La$_5$YN$_6$ (C2/m) by r²SCAN → bulk modulus 135 GPa
Ga$_8$As$_7$N (F$\bar{4}$3m) by r²SCAN → bulk modulus 77 GPa
Ba$_2$Ag$_3$GaAl$_4$ (P$\bar{4}$m2) by r²SCAN → bulk modulus 56 GPa
Mo$_6$PtGa (Pm$\bar{3}$) by r²SCAN → bulk modulus 264 GPa